Q: What does GFN1-xTB (tight binding) give for S_{i} (q = 0) in 1T-NbS2 (27-atom simulation cell, +1% equibiaxial strain parallel to (0001)) (remark: doubtful: it relaxed to a cell whose proportions differ from the given one's by over 8%)?
A: The density of states N(E) averaged over approximately EF ± 0.4 eV is 0.882 states/eV per atom.

Task: estimate the DFT-PBEsol result for Fe2CoAl (P4/mmm).
Answer: volume per atom 11.3 Å^3/atom

Task: estimate the DFT-r2SCAN result for In_{Ru} in four-layer hexagonal BaRuO3 (substituted fraction x = 1/8).
Answer: density of states N(E) averaged over approximately EF ± 0.4 eV 0.560 states/eV per atom

Task: estimate the PET-OMat-S+D3(BJ) (machine-learned potential) result for a (010)-oriented ordered In0.5Ga0.5N surface (Pmc21) (5.9 Å thick film).
Answer: surface energy σ 1.62 J m⁻²

Task: estimate the DFT-HSE06 result for a (11-20)-oriented GaAlNP surface (P3m1) (6.9 Å thick film).
Answer: EA 3.30 eV

Q: What does DFT-PBE give for a neutral Mn-on-Ca antisite in CaMn2O4 (C2/c) (28-atom cell)?
A: The total magnetization of the cell is 5 μB and the maximum local spin moment is 4.423 μB.

Task: estimate the DFT-HSE06 result for Ba2NaOsO6 (Fm-3m) (remark: doubtful).
Answer: maximum local spin moment 0.490 μB

Task: estimate the DFT (LDA) result for the (111) surface of diamond cubic Si (Fd-3m) (6.3 Å film, hydrogen-capped).
Answer: EA 3.69 eV

Task: estimate the DFT-PBEsol result for a film with its surfaces parallel to the (100) planes of NiCu (roughly 8 Å in thickness, a {111} face of the cubic parent, outermost copper substituted with iron).
Answer: spin polarization near EF -67.14 %

Task: estimate the DFT-PBE result for Mg4SnPbP4 (I-42m).
Answer: density of states N(E) averaged over approximately EF ± 0.4 eV 0.417 states/eV per atom and largest normal-mode wavenumber at the simulation cell's Brillouin-zone center 260.1 cm^-1

Task: estimate the DFT-r2SCAN result for ordered Ba0.25Sr0.75S (Pm-3m).
Answer: enthalpy of mixing ΔH_mix from the Fm-3m end members SrS and BaS 31.01 meV/atom

Q: What does DFT-PBE give for a (101)-oriented rutile GeO2 surface (7.3 Å thick film) (remark: doubtful: it includes the strain energy of another functional's geometry)?
A: The surface energy σ is 1.46 J m⁻².

Q: What does PET-OMAD-S (machine-learned potential) give for ordered Zn0.5Cd0.5Te0.25Se0.5S0.25 (P2)?
A: The enthalpy of formation is -0.55 eV per atom.

Task: estimate the PBE+D3 result for a (11-20)-oriented ordered Cd0.5Mg0.5S0.5Te0.5 surface (P3m1) (6.5 Å thick film).
Answer: ionization potential (IP) 5.63 eV

Q: What does DFT-PBEsol give for LaMnAs (P4/nmm)?
A: The lowest optical phonon frequency at Γ (imaginary shown as negative) is 89.47 cm^-1.

Task: estimate the DFT-r2SCAN result for a (100)-oriented ordered Zr0.2Ti0.8N surface (C2/m) (13.1 Å thick film) (remark: doubtful: it includes the strain energy of another functional's geometry).
Answer: surface energy σ 2.72 J m⁻²